Within r²SCAN, RhSrSi3 (#107) is found to have a magnetization M of 0.00 μB/atom.
LaAgAu2In4 (P4/mmm) was studied in r²SCAN, where its magnetization M equals 0.00 μB/atom.
PtSr2H4 (#139) was studied in r²SCAN, where its magnetization M equals 0.00 μB/atom.
Within r²SCAN, Ta3SbS6 (Cm) is found to have a magnetization M of 0.00 μB/atom.
Within r²SCAN, InTiO3I (R-3) is found to have a magnetization M of 0.00 μB/atom.
Y2O6C2 (#12) was studied in r²SCAN, where its magnetization M equals 0.00 μB/atom.
Within r²SCAN, hafnium monohydride (#166) is found to have a magnetization M of 0.00 μB/atom.
metaarsenious acid (#7) was studied in r²SCAN, where its magnetization M equals 0.00 μB/atom.
Within r²SCAN, Pd3Lu2Sr (#123) is found to have a magnetization M of 0.00 μB/atom.
Within r²SCAN, Pd2LiB (#160) is found to have a magnetization M of 0.00 μB/atom.
Within GGA-PBEsol, wolframite-type scandium orthoniobate (#13) is found to have a magnetization M of 0.00 μB/atom.
Within r2SCAN+rVV10, antimony(III) iodide (#167) is found to have a magnetization M of 0.00 μB/atom.
AlCaSiH (#164) was studied in r2SCAN+D3, where its magnetization M equals 0.00 μB/atom.
Within r²SCAN, SnIn7Ca (#156) is found to have a magnetization M of 0.00 μB/atom.
BiCaNa (#62) was studied in r²SCAN, where its magnetization M equals 0.00 μB/atom.
Within r²SCAN, K2IrH6 (Fm-3m) is found to have a magnetization M of 0.00 μB/atom.
Within HSE, In4GeSiS4 (#156) is found to have a magnetization M of 0.00 μB/atom.
ScAgCs2F6 (#225) was studied in r²SCAN, where its magnetization M equals 0.00 μB/atom.
Within r2SCAN+rVV10, CaBaNH (#166) is found to have a magnetization M of 0.00 μB/atom.
HfNb2H4 (I41/a) was studied in r²SCAN, where its magnetization M equals 0.00 μB/atom.
Within r²SCAN, Pt3RuCsP2 (#38) (remark: the magnetic order is undecided) is found to have a magnetization M of 0.00 μB/atom.
Within r²SCAN, MgLi5Si2 (#115) is found to have a magnetization M of 0.00 μB/atom.
Ba2MgMoO6 (Fm-3m) was studied in r2SCAN+rVV10, where its magnetization M equals 0.00 μB/atom.
Within GGA-PBEsol, Rh2LaGe2 (#139) is found to have a magnetization M of 0.00 μB/atom.